DFT results

formula	system	method	remark	core-level C 1s binding-energy shift (relative to C bonded to 3 H and N in gaseous Sb(NMe2)3) [eV]	final-state (screening) part of the C 1s shift (relative to C bonded to 3 H and N in gaseous Sb(NMe2)3) [eV]
low-cristobalite SiO2 (101) facet terminated by single silanols at 4.9/nm²	C atom (in C4H11N2Sb; bonded to 3 H and N; C-N 1.47 Å; one of 2 alike) of the adsorbed product of the step O-Sb(NMe2)2* + H → O-Sb(NMe2)(NMeCH2)* + H2 (earlier: Sb(NMe2)3 binds at O-H and loses NMe2 as HNMe2), 0.61 nm⁻² coverage	r2SCAN ΔSCF on r2SCAN+rVV10 geometries	not checked against measurements; the product may have lower forms; less sure, as electrons probably drifted into a level that the hole pulls down	0.32	-0.60